First-principles data

We ran r²SCAN on BaAu₆Zn₁₂ [R-3m] and found that its R at λ = 450 nm is 67 %, its R at λ = 550 nm is 68 %, its R at λ = 633 nm is 68 % and its R at λ = 650 nm is 68 %.
When ScFeSi [I4/mmm] is calculated with r²SCAN, the R at λ = 450 nm is 41 %, the R at λ = 550 nm is 46 %, the R at λ = 633 nm is 51 % and the R at λ = 650 nm is 52 %.
When HfRuSi [P-62m] is calculated with r²SCAN, the R at λ = 450 nm is 50 %, the R at λ = 550 nm is 51 %, the R at λ = 633 nm is 50 % and the R at λ = 650 nm is 49 %.
When WCrB2 [Amm2] is calculated with r²SCAN, the R at λ = 450 nm is 50 %, the R at λ = 550 nm is 55 %, the R at λ = 633 nm is 55 % and the R at λ = 650 nm is 55 %.
When BaAg₂Zn₄ [I4/mmm] is calculated with r²SCAN, the R at λ = 450 nm is 66 %, the R at λ = 550 nm is 60 %, the R at λ = 633 nm is 59 % and the R at λ = 650 nm is 60 %.
We ran r2SCAN+rVV10 on Y₅InSe₄ [I4/m] and found that its R at λ = 450 nm is 35 %, its R at λ = 550 nm is 38 %, its R at λ = 633 nm is 41 % and its R at λ = 650 nm is 42 %.
When Rh₄Zn₃As [P4/mmm] is calculated with r²SCAN, the R at λ = 450 nm is 54 %, the R at λ = 550 nm is 53 %, the R at λ = 633 nm is 52 % and the R at λ = 650 nm is 52 %.
We ran r²SCAN on Ta₄CP₂ [P-62m] and found that its R at λ = 450 nm is 50 %, its R at λ = 550 nm is 52 %, its R at λ = 633 nm is 53 % and its R at λ = 650 nm is 54 %.
We ran r²SCAN on ZnSc₅Se₄ [I4/m] and found that its R at λ = 450 nm is 35 %, its R at λ = 550 nm is 41 %, its R at λ = 633 nm is 46 % and its R at λ = 650 nm is 47 %.
We ran r²SCAN on Zr₂Au₆In [C2/m] and found that its R at λ = 450 nm is 52 %, its R at λ = 550 nm is 55 %, its R at λ = 633 nm is 53 % and its R at λ = 650 nm is 54 %.
When half-Heusler LiInSn [F-43m] is calculated with r²SCAN, the R at λ = 450 nm is 54 %, the R at λ = 550 nm is 50 %, the R at λ = 633 nm is 49 % and the R at λ = 650 nm is 49 %.
When Sc₃Mg₃PtAu₂ [P-62m] is calculated with r²SCAN, the R at λ = 450 nm is 51 %, the R at λ = 550 nm is 51 %, the R at λ = 633 nm is 61 % and the R at λ = 650 nm is 63 %.
We ran r²SCAN on LaCo₂Cu [R-3m] and found that its R at λ = 450 nm is 53 %, its R at λ = 550 nm is 59 %, its R at λ = 633 nm is 57 % and its R at λ = 650 nm is 57 %.
We ran r²SCAN on ScZrZn₆ [P-6m2] and found that its R at λ = 450 nm is 50 %, its R at λ = 550 nm is 55 %, its R at λ = 633 nm is 54 % and its R at λ = 650 nm is 55 %.
We ran r²SCAN on ThPb3 [Pm-3m] and found that its R at λ = 450 nm is 68 %, its R at λ = 550 nm is 65 %, its R at λ = 633 nm is 69 % and its R at λ = 650 nm is 69 %.
We ran r²SCAN on YAg2 [I4/mmm] and found that its R at λ = 450 nm is 54 %, its R at λ = 550 nm is 52 %, its R at λ = 633 nm is 49 % and its R at λ = 650 nm is 49 %.